Task: estimate the hybrid DFT (HSE06) result for In2Sc4Lu3YN10 (C2).
Answer: density 7.681 g/cm³, mean distance to the nearest neighbour 2.281 Å, lattice constant a 5.667 Å, lattice constant b 16.52 Å, lattice constant c 5.695 Å and β of the conventional cell 109.4 °

Task: estimate the DFT (PBEsol) result for TiGe2O6 (C222).
Answer: density 3.015 g/cm³, lattice constant a 5.412 Å, lattice constant b 9.735 Å, lattice constant c 6.045 Å and mean distance from Ti to its 4 nearest neighbours 1.798 Å

Q: What does DFT (PBEsol) give for Ni6PtMn2 (C2/m)?
A: The density is 10.69 g/cm³, the mean distance to the nearest neighbour is 2.457 Å, the lattice constant a is 7.996 Å, the lattice constant b is 3.569 Å, the lattice constant c is 7.554 Å and the β of the conventional cell is 108.7 °.

Task: estimate the DFT (r2SCAN) result for PdAu4 (I4/m).
Answer: density 17.48 g/cm³, mean distance to the nearest neighbour 2.873 Å, lattice constant a 6.455 Å, lattice constant c 4.078 Å and mean distance from Au to its 12 nearest neighbours 2.887 Å